First-principles data

Calculations on Au6/MoS2 monolayer, freestanding, with 1 in 16 top S atoms vacant (before reaction with the surface) with GGA-PBEsol (remark: the same calculation in r2SCAN+rVV10 missed its lab check; only one of the forms has an atom in the vacancy; the flat form isn't level) yield an energy of the heaped or upright form less the flat-lying form of -1.50 eV.

Calculations on a supported Mg_4 cluster on bare α-Al2O3(0001) (before reaction with the surface) with HSE06+D3(BJ)//r²SCAN+rVV10 (remark: the same calculation in r2SCAN+rVV10 missed its lab check; the flat form isn't level) yield an energy of the heaped or upright form less the flat-lying form of 0.01 eV.

With GGA-PBEsol, we obtain for a 6-atom Mo cluster on monolayer 1T-SnS2 (unreacted with the surface) (remark: the same calculation in r2SCAN+rVV10 missed its lab check; rests on an intact structure that is metastable against reacting with the surface; the program warned about an electronic state; the flat form isn't level) an energy of the heaped or upright form less the flat-lying form of -1.81 eV.

With GGA-PBEsol, we obtain for Ru_3 cluster supported on a WS2 monolayer (before reaction with the surface) (remark: the same calculation in r2SCAN+rVV10 missed its lab check) an energy of the heaped or upright form less the flat-lying form of 0.78 eV.

With rev-vdW-DF2, we obtain for an adsorbed Cu cluster of 3 atoms on alpha-cristobalite SiO2 (101) having 4.9 NH2 sites per nm² (before reaction with the surface) (remark: the same calculation in r2SCAN+rVV10 missed its lab check; may include a change of the surface itself; the surface is metastable, as it has a lower form; the flat form isn't level) an energy of the heaped or upright form less the flat-lying form of -0.08 eV.

Calculations on Al ad-cluster of 5 atoms on Cu(111) (before reaction with the surface) with RPBE (remark: the same calculation in r2SCAN+rVV10 missed its lab check; a larger cell may hold a lower, longer shape) yield an energy of the heaped or upright form less the flat-lying form of 0.50 eV.

Calculations on the clean TiN(100) surface with an adsorbed In_6 cluster (before reaction with the surface) with RPBE (remark: the same calculation in r2SCAN+rVV10 missed its lab check; a larger cell may hold a lower, longer shape) yield an energy of the heaped or upright form less the flat-lying form of 0.05 eV.

With r²SCAN+rVV10, we obtain for Mo ad-cluster of 6 atoms on Ti(0001) (before reaction with the surface) (remark: this method missed its lab check; rests on an intact structure that is metastable against reacting with the surface; the slab's magnetism may be an artefact) an energy of the heaped or upright form less the flat-lying form of 0.60 eV.

With GGA-PBEsol, we obtain for a 5-atom Zn cluster on bare monoclinic HfO2(-111) (unreacted with the surface) (remark: the same calculation in r2SCAN+rVV10 missed its lab check; the flat form isn't level) an energy of the heaped or upright form less the flat-lying form of -0.24 eV.

With GGA-PBEsol, we obtain for a 6-atom Mo cluster on monolayer WSe2 (unreacted with the surface) (remark: the same calculation in r2SCAN+rVV10 missed its lab check) an energy of the heaped or upright form less the flat-lying form of -2.49 eV.

Calculations on a 4-atom Ru cluster on bare α-MoO3(010) (unreacted with the surface) with GGA-PBEsol (remark: the same calculation in r2SCAN+rVV10 missed its lab check; an atom lies within the surface) yield an energy of the heaped or upright form less the flat-lying form of 1.34 eV.

Calculations on 6-atom Al cluster on H-passivated Si(111) with one H per surface Si atom (before reaction with the surface) with HSE06+D3(BJ)//r²SCAN+rVV10 (remark: the same calculation in r2SCAN+rVV10 missed its lab check; a lower flat form between the capping groups may have been missed; a larger cell may hold a lower, longer shape; rests on an intact structure that is metastable against reacting with the surface; the flat form may be barely stable, or a saddle; the heaped form may be barely stable, or a saddle) yield an energy of the heaped or upright form less the flat-lying form of -0.93 eV.

With r²SCAN+rVV10, we obtain for Al_6/graphene (before reaction with the surface) (remark: this method missed its lab check; the program warned about an electronic state) an energy of the heaped or upright form less the flat-lying form of -0.79 eV.

Calculations on a 6-atom Al cluster on Ru(0001), with a full layer of H in fcc hollows (unreacted with the surface) with r²SCAN+rVV10 (remark: this method missed its lab check; a larger cell may hold a lower, longer shape; rests on an intact structure that is metastable against reacting with the surface) yield an energy of the heaped or upright form less the flat-lying form of 0.44 eV.

Calculations on a 3-atom iridium cluster on the bare (0001) face of β-Si3N4 (before reaction with the surface) with rev-vdW-DF2 (remark: the same calculation in r2SCAN+rVV10 missed its lab check; the surface is metastable, as it has a lower form) yield an energy of the heaped or upright form less the flat-lying form of 2.02 eV.

Calculations on a supported Ni_4 cluster on bare c-TaN(100) with a distorted substrate (before reaction with the surface) with GGA-PBEsol (remark: the same calculation in r2SCAN+rVV10 missed its lab check; a much lower form may have been missed; the heaped form may be barely stable, or a saddle; a soft, vacancy-free slab, unlike the real crystal; the flat form isn't level) yield an energy of the heaped or upright form less the flat-lying form of 1.27 eV.

With rev-vdW-DF2, we obtain for a 5-atom Cu cluster on monolayer 1T-PtSe2 (unreacted with the surface) (remark: the same calculation in r2SCAN+rVV10 missed its lab check; the flat form isn't level) an energy of the heaped or upright form less the flat-lying form of 0.04 eV.

With rev-vdW-DF2, we obtain for a 3-atom Pt cluster on bare GaN(10-10) (unreacted with the surface) (remark: the same calculation in r2SCAN+rVV10 missed its lab check) an energy of the heaped or upright form less the flat-lying form of 0.71 eV.

Calculations on Cu_3/(2×1)-O/W(110) (θ_O = 0.5 ML, O at 3-fold hollow sites) (before reaction with the surface) with RPBE (remark: the same calculation in r2SCAN+rVV10 missed its lab check) yield an energy of the heaped or upright form less the flat-lying form of 0.58 eV.

With RPBE, we obtain for a 5-atom Pt cluster on bare WC(0001), ending in W (unreacted with the surface) (remark: the same calculation in r2SCAN+rVV10 missed its lab check; a larger cell may hold a lower, longer shape) an energy of the heaped or upright form less the flat-lying form of 1.49 eV.

With GGA-PBEsol, we obtain for the clean AlN(10-10) surface with an adsorbed Mo_5 cluster (before reaction with the surface) (remark: the same calculation in r2SCAN+rVV10 missed its lab check; a larger cell may hold a lower, longer shape) an energy of the heaped or upright form less the flat-lying form of 1.02 eV.

Calculations on the clean RuO2(110) surface with an adsorbed Ir_4 cluster (before reaction with the surface) with GGA-PBEsol (remark: the same calculation in r2SCAN+rVV10 missed its lab check; the slab's magnetism may be an artefact) yield an energy of the heaped or upright form less the flat-lying form of 0.84 eV.

With HSE06+D3(BJ)//r²SCAN+rVV10, we obtain for a 6-atom Pt cluster on monolayer h-BN (unreacted with the surface) (remark: the same calculation in r2SCAN+rVV10 missed its lab check; the flat form isn't level) an energy of the heaped or upright form less the flat-lying form of -1.78 eV.

Calculations on a 4-atom Rh cluster on Ag(111) (unreacted with the surface) with RPBE (remark: the same calculation in r2SCAN+rVV10 missed its lab check; its magnetic state differs between methods) yield an energy of the heaped or upright form less the flat-lying form of 0.71 eV.